Computed values

[v2-sregTM] TiCu₃ in P6₃/mmc, (0001) surface plane, 8.3 Å thin film: electronic DOS in a window of about ±0.2 eV centered on the Fermi energy = 1.149 states/eV per atom
[HSEsol] WFe₂Ni in I4̄m2, (100) surface plane, 3.6 Å thin film: electronic DOS in a window of about ±0.2 eV centered on the Fermi energy = 0.377 states/eV per atom, spin polarization near the Fermi level = -22.40 %, maximum local spin moment = 3.354 μB
[r²SCAN+D3(BJ)-ATM] Pd₇AlGe₂ in I4/mmm, (100) surface plane, 4.0 Å thin film: electronic DOS in a window of about ±0.2 eV centered on the Fermi energy = 0.477 states/eV per atom
[sX-LDA] hafnium diantimonide in I4/mcm: electronic DOS in a window of about ±0.2 eV centered on the Fermi energy = 0.199 states/eV per atom
[rMS-RPBEl] Ag2CuInSe4 in I-42m, (100) surface, 14.2 Å film: electronic DOS in a window of about ±0.2 eV centered on the Fermi energy = 0.472 states/eV per atom
[r²SCAN+rVV10] VGaO₂ in R3̄m, (112̄0) surface plane, 4.1 Å thin film: electronic DOS in a window of about ±0.2 eV centered on the Fermi energy = 0.396 states/eV per atom
[r2SCAN meta-GGA] BaLa₂Co in R3̄m, (112̄0) surface plane, 6.0 Å thin film: electronic DOS in a window of about ±0.2 eV centered on the Fermi energy = 1.084 states/eV per atom
[r²SCAN+rVV10] FeRhSe2 in P-4m2, sheet, 3 layers: electronic DOS in a window of about ±0.2 eV centered on the Fermi energy = 0.412 states/eV per atom
[HSE06 hybrid DFT] calcium iridate in R3̄, (0001) surface plane, 14.5 Å thin film: electronic DOS in a window of about ±0.2 eV centered on the Fermi energy = 0.100 states/eV per atom, spin polarization near the Fermi level = -100 %, maximum local spin moment = 0.598 μB
[GGA-PBEsol] Hf₂Zr₂VN₅ in C2/m, (100) surface plane, 13.7 Å thin film: electronic DOS in a window of about ±0.2 eV centered on the Fermi energy = 0.492 states/eV per atom, spin polarization near the Fermi level = -3.60 %, maximum local spin moment = 0.902 μB
[AM05] SrLaNiO₄ in I4mm: electronic DOS in a window of about ±0.2 eV centered on the Fermi energy = 0.195 states/eV per atom, spin polarization near the Fermi level = -2.46 %, maximum local spin moment = 0.156 μB
[r2SCAN meta-GGA] Ti₈Nb in I4/mmm, (001) surface plane, 6.0 Å thin film: electronic DOS in a window of about ±0.2 eV centered on the Fermi energy = 1.911 states/eV per atom
[r2SCAN meta-GGA] WCrFeAl in F4̄3m, (110) surface plane, 8.3 Å thin film (remark: doubtful): electronic DOS in a window of about ±0.2 eV centered on the Fermi energy = 0.502 states/eV per atom, spin polarization near the Fermi level = -36.52 %, maximum local spin moment = 3.332 μB
[DFT-LDA] BaCo₂N₂ in I4/mcm, (101) surface plane, 10.0 Å thin film: electronic DOS in a window of about ±0.2 eV centered on the Fermi energy = 0.496 states/eV per atom
[r2SCAN meta-GGA] CaPtAs in P-6m2, (11-20) surface, 4.2 Å film: electronic DOS in a window of about ±0.2 eV centered on the Fermi energy = 0.479 states/eV per atom
[GGA-PBEsol] FeCo₃Ni₈ in P3̄1m, (101̄0) surface plane, 7.4 Å thin film: electronic DOS in a window of about ±0.2 eV centered on the Fermi energy = 1.316 states/eV per atom, spin polarization near the Fermi level = -77.37 %, maximum local spin moment = 2.721 μB